We ran transition-state theory on optB88-vdW//r2SCAN+rVV10 (no better than guessing on published processes) on the initial uptake of MoOCl4 with no inhibitor on native copper oxide, modeled as Cu$_2$O(100) with 5.6 bridging OH groups per nm², versus amorphous SiO$_2$ with 4.1 OH groups per nm² (10 Pa precursor partial pressure) (remark: r2SCAN+rVV10 missed its lab check on sticking probabilities; first steps on ideal surfaces, not a film's selectivity; one patch of a glass that a learned potential made; the slab has a lower form; this approach missed its lab check on selectivity; uptake on oxidised Cu may be too high) and found that its lg of the uptake rate on surface-oxidised Cu relative to that on SiO$_2$, at 250 °C is 1.1, its lg of the uptake rate on surface-oxidised Cu relative to that on SiO$_2$, at 400 °C is 1.9 and its lg of the uptake rate on surface-oxidised Cu relative to that on SiO$_2$, at 550 °C is 2.4.